Simulation summary

PBEsol run on ordered Sc0.5Al0.5N in #123, +1.6% biaxial strain in the (110) plane finished: electron effective mass = 0.20 m_e